Simulation summary

Crystal & Space group & Method & Elongation of the equilibrium shape & Flatness of the equilibrium shape & Mean surface energy of the equilibrium shape [J/m²] & Formation energy of a 5 nm particle [eV per atom] & Sphericity of the equilibrium shape \\
\hline
ordered Mg$_{0.25}$Cd$_{0.75}$Te & P$\bar{4}$3m & r2SCAN+rVV10 & 1 & 1 & 0.40 & -0.531 & 0.928 \\